Computed values

Within PBE, rocksalt SiC (remark: doubtful: it includes the strain energy of another functional's geometry) is found to have a relative energy vs. the P3m1 polymorph of 742.8 meV/atom.